Within DFT (r2SCAN), ErOs<sub>2</sub> in #194 is found to have a 11 component of the elastic stiffness tensor in Voigt notation of 299 GPa, a 12 component of the elastic stiffness tensor in Voigt notation of 203 GPa, a 13 component of the elastic stiffness tensor in Voigt notation of 205 GPa, a 33 component of the elastic stiffness tensor in Voigt notation of 275 GPa and a 44 component of the elastic stiffness tensor in Voigt notation of 58.5 GPa.

Within hybrid DFT (HSE06), skutterudite Co<sub>2</sub>Ge<sub>3</sub>S<sub>3</sub> is found to have a calculated E<sub>g</sub>^dir of 1.40 eV and a calculated E<sub>g</sub> (with SOC) of 1.19 eV.

Mg<sub>2</sub>Ir<sub>2</sub>PdZn<sub>5</sub> in #127 was studied in DFT (r2SCAN), where its volume-normalised absorption cross-section of a small spherical particle in water over 400–700 nm equals 22 μm²/μm³ and its volume-normalised absorption cross-section of a small spherical particle in water over 700–1350 nm equals 5.5 μm²/μm³.

Ac2CdMnO6 in C2/m was studied in r²SCAN+U, where its hull distance equals 0.0 meV atom⁻¹, its calculated density equals 8.84 g/cm³ and its E<sub>form</sub> (SOC) equals -2.790 eV per atom.

Within DFT (r2SCAN), Au4In2AlSn3 in P3m1 is found to have a mean Bader atomic volume of gold of 26.5 Å3, a mean Bader atomic volume of indium of 20.9 Å3, a mean Bader atomic volume of aluminum of 11.4 Å3 and a mean Bader atomic volume of tin of 23.1 Å3.

Within DFT (r2SCAN), Sr<sub>2</sub>Rh<sub>4</sub>Sn<sub>3</sub>Bi in #115 is found to have a ρλ figure of merit along the worst transport axis of 56.6 ×10⁻¹⁶ Ω m².

Within hybrid DFT (HSE06), V(SO4)F in P-1 is found to have a largest absolute integrated magnetization in any V atomic sphere of 1.54 Bohr magnetons.

ordered Ba<sub>0.5</sub>Ca<sub>0.5</sub>As in #187 was studied in r²SCAN+rVV10, where its effective mass of electrons equals 0.24 mₑ.

Within DFT (r2SCAN), CoNiRh<sub>4</sub> in #12 is found to have a DOS(E<sub>F</sub>) of 1.28 per eV per atom.

ScMg<sub>2</sub>Zr in #99 was studied in DFT (r2SCAN), where its NN Mg–Mg separation equals 3.12 Å and its closest Sc–Zr contact distance equals 3.13 Å.

Within r²SCAN shifted to the HSE06 gap, Ba<sub>2</sub>CaRhO<sub>6</sub> in #225 is found to have a 589 nm absorption coefficient due to k-conserving transitions of 37 per μm and a η<sub>max</sub> of an ideal 0.5 μm thick solar cell (direct transitions only) of 20.4 %.

ScPdAuSn in #216 was studied in DFT (r2SCAN) (remark: elastically unstable), where its calculated density equals 10.5 g/cm³.

Within DFT (r2SCAN), Mo<sub>4</sub>Fe<sub>2</sub>N in #227 is found to have a Mo-4d N(E<sub>F</sub>) per eV per Mo atom of 0.77, a Fe-3d N(E<sub>F</sub>) per eV per Fe atom of 0.76 and a N-2p N(E<sub>F</sub>) per eV per N atom of 0.14.

AgAlSnTe<sub>4</sub> in #82 was studied in r²SCAN+rVV10, where its hole eff. mass (ab plane) equals 0.48 mₑ and its c-axis hole mass m<sub>h</sub>,c equals 0.59 mₑ.

Within DFT (r2SCAN), MnPdP in #189 is found to have a total magnetic moment per atom of 0.00 μ_B/atom.

Within DFT (r2SCAN), ScRu4Sn6 in I-42m is found to have a closest Ru–Sn contact distance of 2.57 Å and a closest Sc–Ru contact distance of 3.20 Å.

Ba<sub>3</sub>GeO in #140 was studied in r²SCAN+rVV10, where its absolute value of eQV_zz/h at the oxygen nucleus equals 0.412 MHz and its maximum oxygen nuclear quadrupole resonance (NQR) frequency equals 0.124 MHz.

Within DFT (r2SCAN), Y<sub>2</sub>MgRh<sub>4</sub>As<sub>3</sub> in #115 is found to have an electron occupation of the 4p subshell per arsenic atom of 3.7 and an occupied As 4p band center relative to the Fermi level of -4.48 eV.

KLaCdO<sub>3</sub> in #11 was studied in DFT (r2SCAN), where its ⟨q<sub>Bader</sub>⟩(K) equals 0.79 e, its ⟨q<sub>Bader</sub>⟩(La) equals 2.04 e, its ⟨q<sub>Bader</sub>⟩(Cd) equals 1.19 e and its ⟨q<sub>Bader</sub>⟩(O) equals -1.34 e.

Ti3Ni2Ir2 in C2/m was studied in DFT (r2SCAN), where its V/N equals 13.8 Å3/atom.

NbO<sub>2</sub>Br (niobium dioxide bromide) in #62 was studied in r²SCAN+rVV10 shifted to the HSE06 gap, where its long-wavelength limit of the optical refractive index n<sub>∞</sub> equals 2.30, its optical dielectric constant equals 5.29, its RI at 589 nm equals 2.43, its static electronic birefringence equals 0.072, its optical birefringence at 589 nm equals 0.077 and its V<sub>d</sub> equals 12.

Within r²SCAN+rVV10, Ca<sub>4</sub>SbTe<sub>3</sub> in #221 is found to have an ε′(633 nm) of 4.2 and an imaginary part of the dielectric function at 633 nm of 0.84.

Within r²SCAN+U, tetragonal MnV<sub>2</sub>O<sub>4</sub> in #88 is found to have a principal component of the electric field gradient at the manganese site of 1.25 ×10²¹ V/m², an electric field gradient asymmetry η at the manganese nucleus of 0.00, an absolute value of eQV_zz/h at the manganese nucleus of 9.94 MHz, a maximum manganese nuclear quadrupole resonance (NQR) frequency of 2.98 MHz, a principal component of the electric field gradient at the vanadium site of -7.75 ×10²¹ V/m² and an electric field gradient asymmetry η at the vanadium nucleus of 0.16.

Within DFT (r2SCAN), Zr2Ir2Zn in Immm is found to have a colour parameter L* of 72, a CIELAB a* (+ red, − green) of 6, a yellowness (b*) of -3 and a chroma in the CIE L*a*b* colour space of 7.

Within DFT (r2SCAN), CaCuPtO<sub>4</sub> in #15 is found to have a V/N of 11.8 Å3/atom.

PdGa<sub>2</sub>Br<sub>6</sub>Cl<sub>2</sub> in #12 was studied in hybrid DFT (HSE06), where its calculated bandgap equals 2.80 eV.

Within r²SCAN+rVV10, C<sub>24</sub>H<sub>28</sub>I<sub>2</sub>N<sub>4</sub>Pd in #2 is found to have a closest H–C contact distance of 1.08 Å, a NN C–C separation of 1.35 Å, a closest N–C contact distance of 1.35 Å, a closest Pd–C contact distance of 2.01 Å and a closest Pd–I contact distance of 2.64 Å.

Gd2SiO5 in C2/c was studied in DFT (r2SCAN), where its mean Bader atomic volume of gadolinium equals 14.8 Å3, its mean Bader atomic volume of silicon equals 2.8 Å3 and its mean Bader atomic volume of oxygen equals 15.7 Å3.

Within r²SCAN+rVV10, PbH<sub>3</sub>SBr<sub>3</sub> in #8 is found to have an effective mass of electrons of 0.77 mₑ.

C<sub>10</sub>H<sub>10</sub>Cl<sub>2</sub>O<sub>3</sub> in #4 was studied in r²SCAN+rVV10, where its closest H–O contact distance equals 0.97 Å, its closest C–H contact distance equals 1.08 Å, its closest C–O contact distance equals 1.21 Å, its NN C–C separation equals 1.38 Å and its closest C–Cl contact distance equals 1.74 Å.

Within DFT (r2SCAN), Ca<sub>2</sub>PdGa<sub>10</sub> in #139 is found to have an electron occupation of the 4d subshell per palladium atom of 9.2, an occupied Pd 4d band center relative to the Fermi level of -4.06 eV, an electron occupation of the 4s subshell per gallium atom of 1.1, an occupied Ga 4s band center relative to the Fermi level of -6.78 eV, an electron occupation of the 4p subshell per gallium atom of 2.2 and an occupied Ga 4p band center relative to the Fermi level of -3.64 eV.

NiGe (nickel monogermanide) in #191 was studied in DFT (r2SCAN) (remark: metallic, and in good metals electrons carry most of the heat), where its K/μ equals 2.36, its longitudinal elastic wave velocity (v<sub>l</sub>) equals 5.50 km/s, its transverse elastic wave velocity v<sub>t</sub> equals 2.87 km/s, its average elastic wave velocity v<sub>m</sub> equals 3.21 km/s, its Θ<sub>D</sub> equals 397 K and its minimum lattice thermal conductivity equals 1.1 W/m-K.